Simulation summary

the gas-phase ligand exchange Cu(dmap)2 + AlH3 → CuH(dmap) + AlH2(dmap) (dmap: 1-dimethylamino-2-propoxide) was studied in PBE0-D3(BJ)//ωB97X-D3(BJ) (remark: not checked against measurements), where its Δ_rH(298 K) equals -93.5 kJ/mol.

the gas-phase reaction Sn(tBu)(NMe2)3 + HF → Sn(tBu)F(NMe2)2 + HNMe2 was studied in r2SCAN-D4//PBE0-D3(BJ) (remark: not checked against measurements), where its ΔH_rxn at 298 K equals -83.4 kJ/mol.

the gas-phase reaction As(NEt2)3 → As(NHEt)(NEt2)2 + C2H4 was studied in r2SCAN-D4//PBE0-D3(BJ) (remark: not checked against measurements), where its ΔH_rxn at 298 K equals 75.8 kJ/mol.

Within PBE0-D3(BJ)//ωB97X-D3(BJ), the gas-phase reaction HCl + SiH3OSiOSiH3 → SiHCl(OSiH3)2 (second reactant: a molecular model of a twofold Si, which is a silylene; surface modeled: silica) (remark: not checked against measurements) is found to have a Δ_rH(298 K) of -252.7 kJ/mol.